DFT results

DD-PBE0 on HSE06 geometries gives Nb on Hf's site next to Sn on Hf's site in monoclinic HfO2 (space group P21/c) (charge 0, spin 1/2, about C1 symmetry, nucleus: Nb with 7 O at 1.98 to 2.27 Å, part of the defect and with the most spin) (remark: not checked against measurements) a ⁹³Nb quadrupolar coupling constant (CQ) of 123 MHz.